| Crystal | Symmetry | Case | Theory | Remark | EA [eV] |
|---|---|---|---|---|---|
| GaAl5N6 (10-10) surface | P31m | 9.4-Å-thick slab | WC | - | 2.97 |
| chalcopyrite BeSnAs2 (110) surface | I-42d | 4.0-Å-thick slab | PBEsol | - | 4.44 |
| MgCdTe2 (11-20) surface | P3m1 | 6.8-Å-thick slab | LDA | - | 3.65 |
| β-Y2Si2O7 | C2/m | (110) surface, 5.4 Å film | PBEsol | - | 2.47 |
| wurtzite AlP (10-10) surface | P63mc | 6.7-Å-thick slab | PBE | - | 3.95 |
| In3PAsSb (010) surface | Cm | 4.4-Å-thick slab | PBEsol | - | 3.64 |
| Al4C2Si | - | thin film exposing the (11-20) face, thickness t ≈ 7 Å (ordered-cell indices), Sn substitution at the outermost Si sites | r2SCAN | - | 4.01 |
| hexagonal GaTe | - | two-dimensional crystal, 3-layer | PBE+D3 | - | 4.18 |
| GeSc2SeTe3 (010) surface | Imm2 | 8.7-Å-thick slab | PBEsol | - | 4.23 |
| GeCrTe3 | - | chromium-site scandium in a sheet, 1-in-6 replacement | PBEsol | - | 4.61 |
| Ga2CO (11-20) surface | R3m | 6.6-Å-thick slab | PBEsol | - | 5.08 |
| Janus PtSSe | P3m1 | two-dimensional crystal, 2-layer | LDA | doubtful | 5.57 |
| BaSrF4 | P4/nmm | (100) surface, 6.3 Å film | PBE | - | 0.84 |
| YSc3InN5 (010) surface | Imm2 | 6.9-Å-thick slab | PBEsol | - | 3.06 |
| CdHgSSe (11-20) surface | R3m | 6.4-Å-thick slab | PBEsol | - | 4.46 |
| SnGeSb2Te5 (010) surface | Cm | 12.2-Å-thick slab | HSE06 | - | 3.88 |